First-principles data

PBE predicts that vanadium substituting for tin in cubic barium stannate in Pm$\bar{3}$m (25% V doping) has a calculated largest energy gap near the Fermi level of 1.991 eV and a calculated HOMO-LUMO gap of 0.000 eV. When undoped BaSnO3 (perovskite, Pm-3m) is measured, the band gap is 3.1 eV. PBE0 gives ordered Mg$_{0.5}$Zn$_{0.5}$O in Pm a calculated energy gap of 4.07 eV. In the lab, Mg0.5Zn0.5O (alloy) shows a band gap of 4.5 eV (film, metastable solid solution). PBEsol gives ordered Hf$_{0.75}$Zr$_{0.25}$SiS in I4mm a V/N of 16.3 A^3/atom. PET-MAD-S 1.6 (machine-learned potential) gives sodium hydride (NaH) in Fm$\bar{3}$m a VRH shear modulus G of 21.06 GPa, an E$_{Hill}$ of 46.69 GPa, a single-crystal elastic constant C11 of 44.80 GPa, a single-crystal elastic constant C12 of 7.40 GPa, a single-crystal elastic constant C44 of 22.80 GPa and a Poisson's ratio ν$_H$ in the Hill approximation of 0.108. PBE predicts that gallium substituting for silicon (Ga$_{\mathrm{Si}}$) (site 2 of 2) in alpha-silicon nitride in P31c (1-in-12 replacement) has a ΔE$_{sub}$ of 3.58 eV. LDA predicts that a sheet of AlCl4Cr3O4 in Amm2 (2 layers) has a net magnetization of 0.75 μ_B/atom. r²SCAN+D3(BJ) gives a two-dimensional crystal of ordered InTe$_{0.25}$Se$_{0.25}$S$_{0.5}$ in Pm (thickness 1 layer) an E$_f$ of -0.57 eV atom⁻¹. PBEsol gives Ga2Al4AsP2Sb3 in Pm a hardness (Vickers, empirical estimate) of 5.388 GPa, a longitudinal sound velocity v$_l$ (polycrystalline) of 5.166 km s⁻¹, a transverse elastic wave velocity in the polycrystal of 2.923 km s⁻¹ and a Debye temperature from elastic constants of 331.7 K.